Simulation summary

1. Sc2Al3BN6 [R3], on the lattice of Ga2Al3BN6: HSE12s computed band gap 4.89 eV